crystal  system  theory  remark  result
C_O-F complex near the a-HfO<sub>2</sub>/a-InGaZnO<sub>4</sub> interface  d<sub>int</sub> = 3.1 Å (in a-InGaZnO<sub>4</sub>, from interface #1)  TASK  one site in one model; one charge is only metastable; includes a wider rearrangement of the stack; an unsure charge correction; the same calculation in HSE06 missed its lab check  E(+5/+3) − E<sub>V</sub>, with E<sub>V</sub> of amorphous InGaZnO<sub>4</sub> 2.92 eV
a Si vacancy near the interface of amorphous SiO2 on amorphous InGaZnO4  1.8 Å into the amorphous SiO2 from interface 1  TASK  one site in one model; a metastable level in HSE06; includes a wider rearrangement of the stack; the same calculation in HSE06 missed its lab check  E(0/-1) − E<sub>V</sub>, with E<sub>V</sub> of amorphous InGaZnO<sub>4</sub> 0.93 eV
Ga vacancy near the a-Al<sub>2</sub>O<sub>3</sub>/a-InGaZnO<sub>4</sub> heterojunction  d<sub>int</sub> = 2.2 Å (in a-InGaZnO<sub>4</sub>, from interface #1)  HISS  one site in one model; a metastable level in HSE06; includes a wider rearrangement of the stack; the same calculation in HSE06 missed its lab check  E(+3/+2) − E<sub>V</sub>, with E<sub>V</sub> of amorphous InGaZnO<sub>4</sub> 1.59 eV; E(+2/+1) − E<sub>V</sub>, with E<sub>V</sub> of amorphous InGaZnO<sub>4</sub> 1.44 eV